Computed values

We ran rev-vdW-DF2 on ordered Sn0.25Ge0.75Se (Pm, #6) (+2% [100] uniaxial strain, lateral dimensions fixed) and found that its strain energy per atom is 0.962 meV per atom and its uniaxial stress (tension positive) is 0.691 GPa.

We ran rigid-ion Morse (force field) on TiSnBa2O6 (P4/mmm, #123) (+1.5% isotropic strain within the (110) plane) and found that its strain energy per atom is 4.430 meV per atom and its mean biaxial stress (tension positive) is 3.441 GPa.

When SnCsIBr2 perovskite (P4/mmm, #123) (+2% [110] uniaxial strain, lateral dimensions fixed) is calculated with LDA, the strain energy per atom is 1.411 meV per atom and the uniaxial stress (tension positive) is 0.609 GPa.

When Nb2O5 (Cmmm) (-2.4% uniaxial strain along [100]) is calculated with r2SCAN (remark: doubtful: it includes the strain energy of another functional's geometry), the strain energy per atom is 3.345 meV per atom.

We ran PBEsol on AlScMgO4 (R3m, #160) (+1.5% (0001) biaxial strain, out-of-plane dimension fixed) and found that its strain energy per atom is 5.866 meV per atom and its mean biaxial stress (tension positive) is 5.581 GPa.

We ran PET-OMat-S (machine-learned potential) on Hf4CP4 (I4/mmm, #139) (-3.6% (001) biaxial strain, out-of-plane dimension fixed) and found that its strain energy per atom is 50.14 meV per atom and its mean biaxial stress (tension positive) is -10.20 GPa.

When rhombohedral AlBiO3 (R3c, #161) (+2% (0001) biaxial strain, out-of-plane dimension fixed) is calculated with r2SCAN, the strain energy per atom is 10.84 meV per atom and the mean biaxial stress (tension positive) is 7.984 GPa.

When Hf2CN (P4/mmm) (-1.6% biaxial strain in the (001) plane) is calculated with PBEsol (remark: doubtful), the strain energy per atom is 13.49 meV per atom.

We ran rigid-ion Morse (force field) on cubic barium zirconate (Pm-3m, #221) (+1% [111] uniaxial strain, lateral dimensions fixed) and found that its strain energy per atom is 1.320 meV per atom and its uniaxial stress (tension positive) is 2.839 GPa.

We ran PET-MAD-S 1.6 (machine-learned potential) on NbTi9 (P-6m2, #187) (ε_[0001] = -1.5%, uniaxial) and found that its strain energy per atom is 1.859 meV per atom and its uniaxial stress (tension positive) is -2.302 GPa.

When Mo6PtAl (Pm-3) (+0.8% biaxial strain in the (110) plane) is calculated with EAM (force field), the strain energy per atom is 2.427 meV per atom and the mean biaxial stress (tension positive) is 2.982 GPa.

We ran MACE-MPA-0 (machine-learned potential) on Al4GaYN6 (Cm, #8) (+4.5% isotropic strain within the (100) plane) and found that its strain energy per atom is 38.94 meV per atom and its mean biaxial stress (tension positive) is 10.84 GPa.

When ordered Mg0.125Zn0.875O (Pm, #6) (ε_[010] = -0.8%, uniaxial) is calculated with rigid-ion Morse (force field), the strain energy per atom is 0.243 meV per atom and the uniaxial stress (tension positive) is -0.849 GPa.

When NiCo3Si8 (R-3m, #166) (+1% isotropic strain within the (0001) plane) is calculated with MACE-MPA-0 (machine-learned potential), the strain energy per atom is 2.899 meV per atom and the mean biaxial stress (tension positive) is 3.508 GPa.

We ran PBE on ordered Sc0.5In0.5N (R-3m, #166) (+4.5% [1-100] uniaxial strain, lateral dimensions fixed) and found that its strain energy per atom is 24.94 meV per atom and its uniaxial stress (tension positive) is 14.12 GPa.

When Al5CuNiPt2 (P3m1, #156) (ε_[0001] = -0.75%, uniaxial) is calculated with PBEsol (remark: doubtful), the strain energy per atom is 0.248 meV per atom.